compound	space group	case	functional	result
Zr3Co2In3	P31m	neutral In-on-Co antisite, 24-atom cell	r²SCAN	near-Fermi-level density of states (DOS, window half-width ≈ 0.4 eV) 0.514 states/eV per atom
Fe<sub>4</sub>Pd<sub>4</sub>Rh(100) surface	I4/mmm	7.9 Å film	HSE	E<sub>vac</sub> − E<sub>F</sub> 4.2 eV